Computed values

formula  symmetry  case  method  remark  energy relative to the P3m1 order with 20% unlike pairs [meV/atom]
Cd4SSeTe2  P3m1, no. 156  P3m1 site ordering, fraction of unlike pairs = 30%  WC  doubtful: it includes the strain energy of another functional's geometry  1.283
Zn4S2SeTe  P3m1  P3m1 order with 30% unlike pairs  LDA  doubtful: it includes the strain energy of another functional's geometry  -0.036